Simulation summary

GeO2 (space group Fm-3m, No. 225) | MACE-MPA-0 (machine-learned potential) | energy relative to the rutile structure 560.9 meV/atom
O2Ru (space group I41/amd, No. 141) | LDA (remark: doubtful: it includes the strain energy of another functional's geometry) | energy relative to the rutile structure 239.3 meV/atom
F2Zn (space group Fm-3m, No. 225) | revPBE+D3(BJ) | energy relative to the rutile structure 121.2 meV/atom
HfO2 (space group P3121) | SevenNet-l3i5+D3(BJ) (machine-learned potential) (remark: doubtful) | energy relative to the rutile structure 367.6 meV/atom
fluorite O2Ti | MACE-MPA-0 (machine-learned potential) | energy relative to the rutile structure 246.1 meV/atom